Calculated properties

| formula | symmetry | system | theory | remark | log₁₀ solubility of B (B/host atomic ratio) at 100 °C | log₁₀ solubility of B (B/host atomic ratio) at 400 °C | log₁₀ solubility of B (B/host atomic ratio) at 800 °C |
|---|---|---|---|---|---|---|---|
| V | Im-3m | Bᵢ defect, under 1 bar each of B2H6 and H2, if no compound forms | r2SCAN | this method missed its lab check on heats of solution; run without spin, though r2SCAN would give the crystal moments; beyond the dilute limit, so only a formal value | 6.1 | 5.9 | 5.9 |